## tetragonal CuAlAsO (P4/nmm)
r2SCAN meta-GGA results
oxygen electric field gradient (V<sub>zz</sub>): 0.30 ×10²¹ V/m²
O quadrupolar asymmetry parameter η<sub>Q</sub>: 0.00
absolute value of the nuclear quadrupole coupling constant of oxygen: 0.185 MHz
highest O NQR frequency: 0.055 MHz

## tetragonal ScRuIn (I4mm)
r2SCAN meta-GGA results
scandium electric field gradient (V<sub>zz</sub>): 1.39 ×10²¹ V/m²
Sc quadrupolar asymmetry parameter η<sub>Q</sub>: 0.00
absolute value of the nuclear quadrupole coupling constant of scandium: 7.40 MHz
highest Sc NQR frequency: 1.58 MHz
ruthenium electric field gradient (V<sub>zz</sub>): -9.48 ×10²¹ V/m²
Ru quadrupolar asymmetry parameter η<sub>Q</sub>: 0.00

## BaLa5Bi6 (C2/m)
r2SCAN+rVV10 results
barium electric field gradient (V<sub>zz</sub>): 0.32 ×10²¹ V/m²
Ba quadrupolar asymmetry parameter η<sub>Q</sub>: 0.39
absolute value of the nuclear quadrupole coupling constant of barium: 1.80 MHz
highest Ba NQR frequency: 0.922 MHz

## tetragonal Ga<sub>2</sub>SiS (I-42d)
r2SCAN meta-GGA results
gallium electric field gradient (V<sub>zz</sub>): -16.1 ×10²¹ V/m²
Ga quadrupolar asymmetry parameter η<sub>Q</sub>: 0.42
absolute value of the nuclear quadrupole coupling constant of gallium: 66.7 MHz
highest Ga NQR frequency: 34.3 MHz
silicon electric field gradient (V<sub>zz</sub>): -0.181 ×10²¹ V/m²
Si quadrupolar asymmetry parameter η<sub>Q</sub>: 0.00

## monoclinic DyMo<sub>2</sub>SbO<sub>9</sub> (C2/c)
r2SCAN meta-GGA results
antimony electric field gradient (V<sub>zz</sub>): -39.9 ×10²¹ V/m²
Sb quadrupolar asymmetry parameter η<sub>Q</sub>: 0.06
absolute value of the nuclear quadrupole coupling constant of antimony: 523 MHz
highest Sb NQR frequency: 157 MHz

## orthorhombic NiVTe<sub>2</sub> (Cmce)
r2SCAN+rVV10 results
nickel electric field gradient (V<sub>zz</sub>): -0.51 ×10²¹ V/m²
Ni quadrupolar asymmetry parameter η<sub>Q</sub>: 0.43
absolute value of the nuclear quadrupole coupling constant of nickel: 1.98 MHz
highest Ni NQR frequency: 1.02 MHz
vanadium electric field gradient (V<sub>zz</sub>): -2.36 ×10²¹ V/m²
V quadrupolar asymmetry parameter η<sub>Q</sub>: 0.33

## Cs7O (P-6m2)
r2SCAN meta-GGA results
oxygen electric field gradient (V<sub>zz</sub>): 0.77 ×10²¹ V/m²
O quadrupolar asymmetry parameter η<sub>Q</sub>: 0.83
absolute value of the nuclear quadrupole coupling constant of oxygen: 0.478 MHz
highest O NQR frequency: 0.130 MHz

## triclinic C<sub>10</sub>H<sub>12</sub>F<sub>6</sub>NO<sub>2</sub>P (P-1)
r2SCAN+rVV10 results
phosphorus electric field gradient (V<sub>zz</sub>): -0.95 ×10²¹ V/m²
P quadrupolar asymmetry parameter η<sub>Q</sub>: 0.07
nitrogen electric field gradient (V<sub>zz</sub>): -2.97 ×10²¹ V/m²
N quadrupolar asymmetry parameter η<sub>Q</sub>: 0.40
absolute value of the nuclear quadrupole coupling constant of nitrogen: 1.47 MHz
highest N NQR frequency: 1.25 MHz

## monoclinic Ba<sub>2</sub>AgBiO<sub>6</sub> (C2/m)
r2SCAN meta-GGA results
bismuth electric field gradient (V<sub>zz</sub>): -45.5 ×10²¹ V/m²
Bi quadrupolar asymmetry parameter η<sub>Q</sub>: 0.07
absolute value of the nuclear quadrupole coupling constant of bismuth: 464 MHz
highest Bi NQR frequency: 77.4 MHz

## SrCuAtO6 (P312)
r2SCAN+U results
strontium electric field gradient (V<sub>zz</sub>): -4.91 ×10²¹ V/m²
Sr quadrupolar asymmetry parameter η<sub>Q</sub>: 0.00
absolute value of the nuclear quadrupole coupling constant of strontium: 36.2 MHz
highest Sr NQR frequency: 6.03 MHz
copper electric field gradient (V<sub>zz</sub>): 0.87 ×10²¹ V/m²
Cu quadrupolar asymmetry parameter η<sub>Q</sub>: 0.05

## Ca2FeRhO6 (P21/c)
r2SCAN+U results
rhodium electric field gradient (V<sub>zz</sub>): 10.5 ×10²¹ V/m²
Rh quadrupolar asymmetry parameter η<sub>Q</sub>: 0.38

## C2H7FeO8P (P21/c)
r2SCAN+U+rVV10 results
iron electric field gradient (V<sub>zz</sub>): 20.4 ×10²¹ V/m²
Fe quadrupolar asymmetry parameter η<sub>Q</sub>: 0.19
phosphorus electric field gradient (V<sub>zz</sub>): 3.01 ×10²¹ V/m²
P quadrupolar asymmetry parameter η<sub>Q</sub>: 0.86